DFT results

When a (110) slab of calcium pyroniobate (C2/m) (16.4 Å film) is calculated with vdW-DF3-opt1, the electron affinity is 3.00 eV.
When the (10-11) surface of ilmenite-type ZnTiO3 (R-3) (8.4 Å film) is calculated with r2SCAN, the electron affinity is 3.79 eV.
When a (010) slab of Ca$_4$AgCuN$_2$ (calcium silver copper nitride) (Amm2) (3.5 Å film) is calculated with r2SCAN, the electron affinity is 2.08 eV.
When a (010) slab of ordered Cd$_{0.5}$Zn$_{0.5}$S (Pmc2$_1$) (13.8 Å film) is calculated with HSE06, the electron affinity is 3.70 eV.
We ran HSE06 on a (010) slab of Sr$_2$PbSnO$_6$ (strontium lead tin oxide) (P2$_1$/c) (8.8 Å film) and found that its electron affinity is 4.71 eV.
We ran r2SCAN on a (100) slab of silver aluminum disulfide (Pna2$_1$) (16.4 Å film) and found that its electron affinity is 3.96 eV.
We ran SCAN+rVV10 on a (010) slab of AsBaBiCaCd (Cmc2$_1$) (9.3 Å film) and found that its electron affinity is 2.24 eV.
When the (010) surface of FrLi2As (Pmmn) (14.1 Å film) is calculated with r2SCAN, the electron affinity is 1.81 eV.
When a (100) slab of zinc tantalate (Imm2) (8.4 Å film) is calculated with PBEsol, the electron affinity is 3.70 eV.
We ran optB88-vdW on a (11$\bar{2}$0) slab of AuGaS$_2$ (gold gallium sulfide) (R$\bar{3}$m) (7.2 Å film) and found that its electron affinity is 4.40 eV.
When a (010) slab of BaVSn$_2$F$_8$ (barium vanadium tin fluoride) (P$\bar{1}$) (5.5 Å film) is calculated with HISS, the electron affinity is 1.78 eV.
We ran rev-vdW-DF2 on a (010) slab of ClH$_2$O$_2$Yb (P2$_1$/m) (7.0 Å film) (remark: 4f levels left out) and found that its electron affinity is 3.05 eV.